With HISS, we obtain for a (110) film of B4CO4 (about 12 Å thick (on the ordered crystal's own axes), with Se for the outermost O) a valence band maximum below the vacuum level of 6.3 eV.

Calculations on the (0001) face of hexagonal YH3O3 (space group P6_3/m) (d_slab = 8.7 Å) with vdW-DF3-opt1 yield a valence band maximum below the vacuum level of 5.6 eV.

Calculations on the (100) face of Rb5Cl4I (space group C2/m) (d_slab = 20.5 Å) with HSE12s yield a valence band maximum below the vacuum level of 4.9 eV.

Calculations on the (110) face of monoclinic hafnium oxide (d_slab = 7.2 Å) with HSE12 yield a valence band maximum below the vacuum level of 7.3 eV.

With HSEsol, we obtain for the (110) face of Hf2Pt2InSb (space group I-42d) (d_slab = 4.5 Å) a valence band maximum below the vacuum level of 4.2 eV.

With TM, we obtain for the (11-20) face of B2PSb (space group R3m) (d_slab = 6.9 Å) a valence band maximum below the vacuum level of 5.1 eV.

With r²SCAN+rVV10, we obtain for a freestanding sheet of Hf2S3Se (space group P2_1/m) (3 ML) a valence band maximum below the vacuum level of 6.3 eV.

With HISS, we obtain for the (100) surface of Zn5S2SeTe2 (space group I-4m2) (4.0 Å film) a valence band maximum below the vacuum level of 5.9 eV.

With HSE, we obtain for the neutral Cu vacancy in a sheet of copper sulfate (24-atom supercell) a valence band maximum below the vacuum level of 9.3 eV.

Calculations on a freestanding sheet of 2H-vanadium diselenide (2 ML) with r²SCAN+D3(BJ)-ATM yield a valence band maximum below the vacuum level of 5.6 eV.

With rMS-RPBEl, we obtain for a freestanding sheet of Sb2S2Te (space group R-3m) (3 ML) a valence band maximum below the vacuum level of 5.7 eV.

With GAM, we obtain for the (11-20) surface of CaCuSb (space group P63/mmc) (4.4 Å film) a valence band maximum below the vacuum level of 3.9 eV.

With r²SCAN+D3(BJ), we obtain for a freestanding sheet of TiSn3S8 (space group P2/m) (1 monolayer) a valence band maximum below the vacuum level of 6.8 eV.

Calculations on the (010) surface of SrCa5S6 (space group C2/m) (18.1 Å film) with GGA-PBEsol yield a valence band maximum below the vacuum level of 4.5 eV.

Calculations on the (11-20) face of ZnWN2 (space group P6_3/mmc) (d_slab = 4.3 Å) with r²SCAN yield a valence band maximum below the vacuum level of 4.3 eV.

With r²SCAN, we obtain for the (100) surface of VO2 (space group P-1) (4.6 Å film) a valence band maximum below the vacuum level of 5.3 eV.